Compound	System	Method	Remark	Result
SiHN(CH3)2* → SiN(CH3)2* + H* on C49 TiSi2(021) (Si-terminated, a < c < b setting)	-	RPBE//rev-vdW-DF2	not checked against measurements	reaction energy with each species adsorbed separately -0.50 eV
amorphous SiO2 with 4.1×10¹⁴ OH/cm²	reaction OH* + Si(OH)(OtBu)3 → C12H27O4Si* + H2O (Si(OH)(OtBu)3 = tris(tert-butoxy)(hydroxy)silane), surface cell area 1.45 nm²	rev-vdW-DF2//r2SCAN+rVV10	not checked against measurements; one patch of a glass that a learned potential made; the slab has a lower form	reaction energy with the products still adsorbed, referenced to the separated reactants -1.39 eV; overall reaction energy, separated reactants to separated products -0.74 eV; ΔE, separated reactants → separated products, annealed surface -0.85 eV; gaseous product desorption energy 0.65 eV
amorphous Al2O3 with 7.2×10¹⁴ OH/cm²	reaction O-[C2H6ClSi]* + MoCl5 → O-MoCl4* + [C2H6ClSi]Cl at a full inhibitor layer of dichlorodimethylsilane (bound by SiMe2Cl2 + H* → SiC2H6Cl* + HCl; 3.6 per nm²), less one molecule per cell,, surface cell area 1.11 nm²	HSE06-D3(BJ)//r2SCAN+rVV10	not checked against measurements; one patch of a glass that a learned potential made; the slab has a lower form	reaction energy with the products still adsorbed, referenced to the separated reactants -1.24 eV
HCO* → CH* + O* on Rh(111) precovered with 7.9 O/nm²	supercell area of 1.01 nm²	RPBE//rev-vdW-DF2	not checked against measurements; the layer rearranges into a higher form than its reference, and a lower one may exist; the search may have missed a lower arrangement of the layer	reaction energy with each species adsorbed separately 0.83 eV
Si2H6(ads) → SiH3SiH2(ads) + H(ads) on Mo(110) at a (CH3)3CN precoverage of 1.7 nm⁻²	supercell area of 1.75 nm²	r2SCAN+rVV10//rev-vdW-DF2	not checked against measurements; an adsorbed state may be short-lived; only a state on top of the layer, and a chemisorbed one may have been missed; it may split as it lands	reaction energy with each species adsorbed separately -3.29 eV
clean TiN(100)	reaction Ru(chd)(CO)3 → C9H7O3Ru* + H* (by C-H scission, with the H going to the surface's N; Ru(chd)(CO)3 = tricarbonyl(1,3-cyclohexadiene)ruthenium), surface cell area 1.16 nm²	rev-vdW-DF2//r2SCAN+rVV10	not checked against measurements	reaction energy with the products still adsorbed, referenced to the separated reactants -0.01 eV
*Ru(CH2CHCHCH2) → *Ru(CH2CHCHCH) + *H on Ru(0001) predosed with oxygen to 11.8 atoms nm⁻²	supercell area of 1.02 nm²	r2SCAN+rVV10//rev-vdW-DF2	this method puts whole depositions too far uphill	reaction energy with each species adsorbed separately 0.84 eV
CH2CC(O)CHCCC + O → CHCC(O)CHCCC + OH reaction with all species adsorbed on Ir(211)	-	r2SCAN+rVV10//rev-vdW-DF2	not checked against measurements	reaction energy with each species adsorbed separately 0.04 eV
HI* dissociation to H* and I* on the Cu(111) surface	-	optB88-vdW//rev-vdW-DF2	not checked against measurements	reaction energy with each species adsorbed separately -1.54 eV
Si(100)-(2×1), with one F on each dimer atom	etch step (*Si)SnF3 + HF(g) → *SiH + SnF4(g) (HF breaking the last Sn-Si back bond; once the site has reacted with 2 F2; Sn in place of the reacting Si atom), 1.18 nm² cell	HSE06-D3(BJ)//r2SCAN+rVV10	not checked against measurements; may include the relief of strain in an etched pit	overall reaction energy (isolated reactants to isolated products) 0.78 eV; energy of the adsorbed products relative to the separated reactants 0.50 eV; E_des of the gaseous product 0.27 eV
reaction Cu(P(CH3)3)* → Cu* + P(CH3)3* on Al-terminated θ-CuAl2(001) precovered with 10.9 Al per nm²	supercell area of 1.46 nm²	rev-vdW-DF2	this method puts whole depositions too far uphill	reaction energy with each species adsorbed separately 0.07 eV
elementary step MoO2Br2(ads) + H(ads) → MoO2Br(ads) + HBr(ads) on the Si-terminated (110) surface of Mo3Si	-	optB88-vdW//rev-vdW-DF2	this method puts whole depositions too far uphill	reaction energy with each species adsorbed separately 1.00 eV